| compound | symmetry | case | functional | ¹⁷O principal hyperfine coupling constant (smallest in magnitude) [MHz] | ¹⁷O HFC principal value A_ii (second largest in magnitude) [MHz] | ¹⁷O A-tensor eigenvalue of largest magnitude [MHz] | core contribution to the ¹⁷O Fermi contact term [MHz] |
|---|---|---|---|---|---|---|---|
| m-HfO2 | - | V_O–In_Hf, charge +2, spin 1/2, on the O site with 3 Hf at a mean 2.08 Å, about C1 symmetry, nucleus: O with 2 Hf at 2.03 to 2.16 Å and 1 In at 2.12 Å, 2.67 Å from the atom with the most spin | DFT-HSE06 | -0.10 | 0.18 | -32.4 | 8.79 |
| α-quartz SiO2 | P3221 | N on O's site next to Sn on Si's site, charge 0, spin 1/2, about C1 symmetry, nucleus: O with 2 Si at 1.61 to 1.62 Å, 2.65 Å from the atom with the most spin | DFT-HSE06 | 3.36 | 3.44 | -19.0 | 5.94 |